Simulation summary

compound, symmetry, case, theory, remark, result
TiIrAl5, P4/mmm, "Ru substituting for Ir, 1 in 4", r2SCAN meta-GGA, -, lattice constant a 4.134 Å; lattice constant c 6.600 Å; mean distance from the doped site to its 8 nearest neighbours 2.468 Å; change in volume per atom -0.171 %
orthorhombic GaAlSb2(100) slab, "Pmn2_1, #31", 17.3 Å film, HSE06 hybrid DFT, -, surface energy 0.51 J/m2
monoclinic TaNbCl6Br2, "C2, #5", -, DFT-LDA, doubtful, hole mass (harmonic mean over directions) 6.768 m_e
Ti2Nb2CN3, C2/m, -, r2SCAN meta-GGA, -, calculated band gap 0.00 eV